Computed values

r2SCAN, without spin-orbit coupling, over all directions gives CsV₄S₈ in C2, #5 a mean electron effective mass of 2.28 m_e.
HSE06 with spin-orbit coupling where it matters, over all directions predicts that ScSbSe₃ in P6₃/m, #176 (carriers: electrons) has a mean electron effective mass of 0.87 m_e.
r2SCAN gives Ga(SeO₄)F in C2/c, #15 a mean electron effective mass of 0.49 m_e.
r2SCAN+rVV10, without spin-orbit coupling, over all directions gives CdZnInOF5 in Pc a mean electron effective mass of 0.39 m_e.
HSE06 with spin-orbit coupling where it matters, over all directions predicts that Pb₇Bi₄Se₁₃ in C2/m, #12 has a mean electron effective mass of 0.16 m_e.
HSE06 with spin-orbit coupling where it matters, over all directions predicts that rock-salt PbSe in Fm-3m has a mean electron effective mass of 0.07 m_e. When it is measured, the electron mass is 0.3 m_e (average weighted mass).
HSE06 with spin-orbit coupling where it matters, over all directions gives sillenite Bi₁₂TiO₂₀ (carriers: electrons) a mean electron effective mass of 0.97 m_e.
HSE06 with spin-orbit coupling where it matters, over all directions gives Bi₂Te₃ in R3̄m, #166 a mean electron effective mass of 0.12 m_e. Experiment gives it an electron mass of 0.58 m_e (tetradymite, density-of-states).